Calculated properties

With PBEsol, we obtain for an isolated Zn adatom at the B-type step (triangular microfacet) on Pd(111) (remark: the program warned about an electronic state) a nearest-neighbor Pd distance at the step foot of 2.45 Å, a Bader charge at the step's foot of 0.42 e and an absolute Hirshfeld spin magnetic moment at the base of the step of 0.00 μB.